| Crystal | Case | Functional | Result |
|---|---|---|---|
| hexagonal La2O2S | +2.4% biaxial strain parallel to (0001) | DFT (r2SCAN) | out-of-plane strain ε_⊥ for the (0001) orientation -2.049 % |
| rhombohedral GeTe | +2% biaxial strain parallel to (0001) | DFT-PBEsol | theoretical smallest valence-to-conduction band gap at the same k-point 0.456 eV |